Formula & Symmetry & Theory & Result \\
\hline
ordered Mg$_{0.4}$Zn$_{0.6}$O & Imm2, No. 44 & GGA-PBEsol & isotropic aggregate V$_S$ 3.022 km/s; elastic Debye temperature θ$_D$ 444.2 K \\
RuPtNiSi6 & Imm2 & GGA-PBEsol & calculated band-gap energy 0.0 eV \\